r2SCAN on HSE06 geometries predicts that substitutional vanadium on the silicon site next to a silicon monovacancy in 4H-SiC (P63mc) (4H polytype, charge -1, spin 1, on the hexagonal site of Si and the quasi-cubic site of Si, about Cs symmetry, nucleus: Si with 4 C at 1.83 to 1.90 Å, 3.7 Å from the atom with the most spin, mean of 2 alike) (remark: the isotropic part lacks core polarization) has an isotropic ²⁹Si hyperfine coupling a of 11.7 MHz and an axial ²⁹Si hyperfine coupling b (A∥ = a + 2b) of 0.07 MHz.